gas-phase DEA reaction GeF2Br + e⁻ → GeF2⁻ + Br / CCSD(T)//ωB97X-D3(BJ) (remark: not checked against measurements) / thermochemical onset at 0 K: 0.30 eV
the gas-phase dissociative electron attachment e⁻ + SiMe2(SH) → SiMe(SH) + CH3⁻ / B2GP-PLYP-D3(BJ)//ωB97X-D3(BJ) (remark: not checked against measurements) / thermochemical onset at 0 K: 2.26 eV
gas-phase ion-pair formation e⁻ + Ru(allyl)(CO)3 → Ru(CO)3⁻ + allyl⁺ + e⁻ / ωB97M-V//ωB97X-D3(BJ) (remark: not checked against measurements) / thermochemical onset at 0 K: 9.12 eV
reaction SbCl3(PH3)(g) + e⁻ → SbCl2(PH3)⁺(g) + Cl(g) + 2e⁻ / B2GP-PLYP-D3(BJ)//ωB97X-D3(BJ) (remark: not checked against measurements) / thermochemical onset at 0 K: 10.06 eV
reaction GaF3(CO)(g) + e⁻ → GaF2(CO)⁺(g) + F(g) + 2e⁻ / r2SCAN-D4//ωB97X-D3(BJ) (remark: not checked against measurements) / thermochemical onset at 0 K: 13.54 eV
gas-phase dissociative electron attachment e⁻ + TaMeCl4 → TaMeCl3 + Cl⁻ / B2GP-PLYP-D3(BJ)//ωB97X-D3(BJ) (remark: not checked against measurements) / thermochemical onset at 0 K: 0.43 eV
gas-phase dissociative electron attachment e⁻ + PdMe → Pd + CH3⁻ / CCSD(T)//ωB97X-D3(BJ) (remark: not checked against measurements) / thermochemical onset at 0 K: 1.85 eV
gas-phase DEA reaction SiF2Br2 + e⁻ → SiFBr2⁻ + F / B2GP-PLYP-D3(BJ)//ωB97X-D3(BJ) (remark: not checked against measurements) / thermochemical onset at 0 K: 3.64 eV